{"formula": "Ta2NiS5", "sg": "#63", "case": "electrons", "xc": "HSE06+SOC", "thermopower S with 1e+18 carriers/cm³ at 900 K [μV K⁻¹]": 15}